DFT results

We ran PET-OMAD-S (machine-learned potential) on a neutral H interstitial in Pd4Au2Ag (P1) (28-atom cell, from the pure elements) and found that its energy of formation is -0.24 eV. We ran BEEF-vdW on an Au<sub>Rh</sub> center (next to 4 Ni and 8 Rh) in Rh<sub>3</sub>Ni<sub>2</sub> (I4/mmm, tetragonal) (1-in-15 replacement) and found that its DOS within ~0.4 eV of E<sub>F</sub> is 1.736 states/eV per atom. When PbTe<sub>2</sub> (Pa-3, cubic) is calculated with r2SCAN meta-GGA, the V/N is 38.7 A^3/atom. We ran r2SCAN meta-GGA on a neutral V<sub>Zn</sub> center in ordered ZnGa<sub>1.5</sub>Al<sub>0.5</sub>O<sub>4</sub> (R-3m, rhombohedral) (28-site supercell) and found that its total spin magnetic moment of the cell is 2 μ_B and its largest atomic spin magnetic moment is 0.516 μ_B.